Crystal & Space group & Case & Functional & Computed surface electronic gap [eV] \\
\hline
orthorhombic zinc silicon nitride (010) surface & Pna21, orthorhombic & N-terminated, with ZnSi beneath & r²SCAN & 3.06 \\
NiIn(BO3)2 (011) surface & P-1, triclinic & O-terminated, with O and NiInB2O2 beneath & r2SCAN+U & 0.40 \\
trirutile magnesium bismuthate (201) surface & - & O-terminated, with Bi, O, O and Mg beneath & r²SCAN & 0.00 \\
Ca4GeN4 (001) surface & P21/c, monoclinic & Ca-terminated, with N beneath & r²SCAN & 1.11 \\
Ca3Cu2O4Cl2 (001) surface & I4/mmm, tetragonal & Cl-terminated, with Ca beneath & r²SCAN & 0.50 \\
CaMnSn & P4/nmm & (100) surface, ending in CaMnSn over CaMnSn & r²SCAN & 0.14 \\
Tutton salt Cs2Mn(SO4)2·6H2O (010) surface & - & O-terminated, with OH beneath & r2SCAN+U & 4.19 \\
potassium tetrathioarsenate (011) surface & Pnma, orthorhombic & terminated by half a layer of S, with S beneath & r2SCAN+rVV10 & 2.27 \\
BaLaAgTe2S (011) surface & Cmcm, orthorhombic & Ag-terminated, with Te beneath & r2SCAN+rVV10 & 0.97 \\
magnesium carbodiimide (10-12) surface & P63/mmc, hexagonal & N-terminated, with C beneath & r²SCAN & 3.28 \\
Ba2ZnSbP (001) surface & P21/m, monoclinic & Ba-terminated, with Sb beneath & r2SCAN+rVV10 & 0.63 \\
calcium pyrovanadate (001) surface & C2/m, monoclinic & terminated by half a layer of Ca, with 2 O beneath & r²SCAN & 3.06 \\
hexagonal InGaO3 (10-10) surface & P63/mmc, hexagonal & GaO2-terminated, with In2O2 beneath & r²SCAN & 1.49 \\
tricalcium disilicate (10-1) surface & P21/c, monoclinic & O-terminated, with O, Ca and SiO beneath & r²SCAN & 4.21 \\
BaMnS2 (100) surface & Cmcm, orthorhombic & BaMnS2-terminated, with BaMnS2 beneath & r2SCAN+rVV10 & 1.79 \\
zirconium triselenide (110) surface & Cmcm, orthorhombic & Se-terminated, with Zr beneath & r2SCAN+rVV10 & 0.56 \\
Ba2ZnN2 (110) surface & I4/mmm, tetragonal & Ba2ZnN2-terminated, with Ba2ZnN2 beneath & r²SCAN & 0.54 \\
RbSb2(PO4)(SO4)2 & P-1 & (011) surface, ending in Rb over O & r²SCAN & 4.72 \\
bismuth sulphate (001) surface & C2/c, monoclinic & Bi-terminated, with O beneath & r²SCAN & 4.76 \\
tellurium(IV) oxide (-111) surface & P-1, triclinic & O-terminated, with O and TeO2 beneath & r2SCAN+rVV10 & 3.02 \\
KBaFeO3 (001) surface & Cmce, orthorhombic & O-terminated, with Ba beneath & r2SCAN+U & 3.11 \\
BaCu2F8 (001) surface & C2, monoclinic & F-terminated, with F beneath & r²SCAN & 1.26 \\
AgBiF4 (101) surface & I41/amd, tetragonal & terminated by half a layer of F, with Ag beneath & r²SCAN & 3.38 \\
strontium metagermanate (110) surface & Pm-3m, cubic & terminated by half a layer of O, with SrGeO beneath & r²SCAN & 0.72 \\